Simulation summary

gas-phase dissociative ionization e⁻ + PhCF3 → C7H5F2 (SMILES F[C](F)c1ccccc1) + F⁺ + 2 e⁻, parent molecule: trifluoromethylbenzene by r2SCAN-D4//ωB97X-D3(BJ) -> thermochemical threshold energy at 0 K 22.37 eV
polar dissociation of an isolated ICl₃ molecule to ICl₂⁺ and Cl⁻ by electron impact by PBE0-D3(BJ)//ωB97X-D3(BJ) (remark: not checked against measurements) -> thermochemical threshold energy at 0 K 7.14 eV
the gas-phase dissociative ionization e⁻ + TaO(NH2) → TaO + NH2⁺ + 2 e⁻ by r2SCAN-D4//ωB97X-D3(BJ) (remark: not checked against measurements) -> thermochemical threshold energy at 0 K 15.20 eV
the gas-phase dissociative electron attachment e⁻ + Ti(NMe2)(OH) → Ti(NMe2) + OH⁻ by CCSD(T)//ωB97X-D3(BJ) (remark: not checked against measurements; a ground state's spin is unsure) -> thermochemical threshold energy at 0 K 3.67 eV
gas-phase ion-pair formation e⁻ + Sn(O)Me → SnO⁻ + CH3⁺ + e⁻ by ωB97M-V//ωB97X-D3(BJ) (remark: not checked against measurements) -> thermochemical threshold energy at 0 K 9.72 eV
polar dissociation of an isolated RuI₄ molecule to RuI₃⁺ and I⁻ by electron impact by ωB97M-V//ωB97X-D3(BJ) (remark: not checked against measurements; a ground state's spin is unsure) -> thermochemical threshold energy at 0 K 7.27 eV
gas-phase dissociative ionization e⁻ + SiCpF3 → SiCpF2⁺ (rearranged) + F + 2 e⁻ by ωB97M-V//ωB97X-D3(BJ) (remark: not checked against measurements) -> thermochemical threshold energy at 0 K 13.54 eV
gas-phase dissociative electron attachment e⁻ + AlHEt2 → AlHEt⁻ + C2H5 by PBE0-D3(BJ)//ωB97X-D3(BJ) (remark: not checked against measurements) -> thermochemical threshold energy at 0 K 2.17 eV
the gas-phase ion-pair formation e⁻ + nBuOH → CH3CH2CH2CHOH⁺ + H⁻ + e⁻, parent molecule: 1-butanol by B2GP-PLYP-D3(BJ)//ωB97X-D3(BJ) (remark: not checked against measurements) -> thermochemical threshold energy at 0 K 9.85 eV
the gas-phase ion-pair formation e⁻ + SiHClBrI → SiHClBr⁺ + I⁻ + e⁻ by CCSD(T)//ωB97X-D3(BJ) (remark: not checked against measurements) -> thermochemical threshold energy at 0 K 7.82 eV
the gas-phase dissociative ionization e⁻ + Ga(CH2tBu)Cl2 → GaCl2⁺ + CH2tBu + 2 e⁻ by r2SCAN-D4//ωB97X-D3(BJ) (remark: not checked against measurements) -> thermochemical threshold energy at 0 K 11.16 eV
gas-phase dissociative ionization e⁻ + SiF3(OiPr) → SiF3⁺ + OiPr + 2 e⁻ by B2GP-PLYP-D3(BJ)//ωB97X-D3(BJ) (remark: not checked against measurements) -> thermochemical threshold energy at 0 K 14.58 eV
the gas-phase dissociative ionization e⁻ + Ta(NtBu)H → Ta(NtBu) + H⁺ + 2 e⁻ by PBE0-D3(BJ)//ωB97X-D3(BJ) (remark: not checked against measurements; a ground state's spin is unsure; lacks the spin-orbit correction) -> thermochemical threshold energy at 0 K 16.38 eV
gas-phase dissociative electron attachment e⁻ + SiMe3(OCH2CF3) → SiMe2(OCH2CF3) + CH3⁻ by B2GP-PLYP-D3(BJ)//ωB97X-D3(BJ) (remark: not checked against measurements) -> thermochemical threshold energy at 0 K 3.95 eV
the gas-phase dissociative electron attachment e⁻ + RuI3 → RuI2 + I⁻ by B2GP-PLYP-D3(BJ)//ωB97X-D3(BJ) (remark: not checked against measurements) -> thermochemical threshold energy at 0 K -1.07 eV
process TaO(OH)(g) + e⁻ → Ta(OH)(g) + O⁺(g) + 2e⁻ by B2GP-PLYP-D3(BJ)//ωB97X-D3(BJ) (remark: not checked against measurements; spin-contaminated) -> thermochemical threshold energy at 0 K 21.97 eV
the gas-phase dissociative electron attachment e⁻ + InCl2(OtBu) → InCl2 + OtBu⁻ by B2GP-PLYP-D3(BJ)//ωB97X-D3(BJ) (remark: not checked against measurements) -> thermochemical threshold energy at 0 K 1.28 eV
electron attachment to an isolated AcOH molecule with dissociation into neutral CH₃CO and the OH⁻ anion, parent molecule: acetic acid by ωB97M-V//ωB97X-D3(BJ) (remark: not checked against measurements) -> thermochemical threshold energy at 0 K 2.95 eV
gas-phase dissociative electron attachment e⁻ + MoCl4(PMe3) → MoCl3(PMe3)⁻ + Cl by PBE0-D3(BJ)//ωB97X-D3(BJ) (remark: not checked against measurements) -> thermochemical threshold energy at 0 K 1.28 eV
the gas-phase dissociative electron attachment e⁻ + MoCp → Mo⁻ + Cp by PBE0-D3(BJ)//ωB97X-D3(BJ) (remark: not checked against measurements) -> thermochemical threshold energy at 0 K 1.86 eV
gas-phase dissociative electron attachment e⁻ + SiCl3(OtBu) → SiCl2(OtBu)⁻ + Cl by B2GP-PLYP-D3(BJ)//ωB97X-D3(BJ) (remark: not checked against measurements) -> thermochemical threshold energy at 0 K 2.38 eV
electron-induced breakup of a free Ag(OH) molecule into atomic silver, the OH⁺ cation and 2 outgoing electrons by B2GP-PLYP-D3(BJ)//ωB97X-D3(BJ) (remark: not checked against measurements) -> thermochemical threshold energy at 0 K 15.23 eV
the gas-phase dissociative electron attachment e⁻ + 1,4-C6H4(NH2)2 → C6H7N2⁻ (SMILES [NH]c1ccc(N)cc1) + H, parent molecule: 1,4-diaminobenzene by CCSD(T)//ωB97X-D3(BJ) (remark: not checked against measurements) -> thermochemical threshold energy at 0 K 2.41 eV
gas-phase DEA channel BH(NH₂) + e⁻ → BH⁻ + NH₂ by r2SCAN-D4//ωB97X-D3(BJ) (remark: not checked against measurements) -> thermochemical threshold energy at 0 K 4.89 eV
gas-phase dissociative ionization e⁻ + ZrF(NMe2)2 → Zr(NMe2)2⁺ + F + 2 e⁻ by B2GP-PLYP-D3(BJ)//ωB97X-D3(BJ) (remark: not checked against measurements) -> thermochemical threshold energy at 0 K 12.31 eV
gas-phase dissociative ionization e⁻ + BMe2(OEt) → BMe2⁺ + OEt + 2 e⁻ by PBE0-D3(BJ)//ωB97X-D3(BJ) (remark: not checked against measurements; a structure keeps a stray imaginary mode) -> thermochemical threshold energy at 0 K 11.64 eV
the gas-phase dissociative electron attachment e⁻ + IrFCl → IrCl + F⁻ by ωB97M-V//ωB97X-D3(BJ) (remark: not checked against measurements) -> thermochemical threshold energy at 0 K 1.29 eV
gas-phase dissociative ionization e⁻ + ZnMe(OPh) → Zn(OPh) + CH3⁺ + 2 e⁻ by B2GP-PLYP-D3(BJ)//ωB97X-D3(BJ) (remark: not checked against measurements) -> thermochemical threshold energy at 0 K 12.94 eV
gas-phase electron–TiCl₃(NH₂) collision process yielding the TiCl₂(NH₂)⁺ fragment ion, a neutral Cl atom and 2 free electrons by r2SCAN-D4//ωB97X-D3(BJ) (remark: not checked against measurements) -> thermochemical threshold energy at 0 K 12.11 eV
gas-phase dissociative electron attachment e⁻ + BCl2(NEt2) → BCl2⁻ + NEt2 by PBE0-D3(BJ)//ωB97X-D3(BJ) (remark: not checked against measurements) -> thermochemical threshold energy at 0 K 4.00 eV
the gas-phase dissociative electron attachment e⁻ + GeF3I → GeF3 + I⁻ by ωB97M-V//ωB97X-D3(BJ) (remark: not checked against measurements) -> thermochemical threshold energy at 0 K -0.30 eV
the gas-phase dissociative ionization e⁻ + CrO2Me2 → Cr(O)Me2⁺ + O + 2 e⁻ by ωB97M-V//ωB97X-D3(BJ) (remark: not checked against measurements; unsure, as CCSD(T) disagrees; the double hybrid and the other functionals disagree) -> thermochemical threshold energy at 0 K 13.25 eV